Simulation summary

[DFT (r2SCAN)] NaMnTiTe4 (Pm): calculated band gap = 0.00 eV
[hybrid DFT (HSE06)] MnCaSrSb2 (Cc): formation energy = -0.92 eV per atom
[DFT (r2SCAN)] Ti3Ga2 (P4/mbm): density = 5.71 g/cm³, energy above competing phases = 40 meV/atom, cohesive energy = 4.42 eV/atom, states at Fermi level = 0.62 per eV per atom
[DFT (PBE)] Ag2O (Fd-3m): largest atomic moment = 0.31 μB, magnetisation = 0.12 T, size of the spin polarisation at Fermi level = 74 %, lead of parallel spins over the best other order = 17 meV per magnetic atom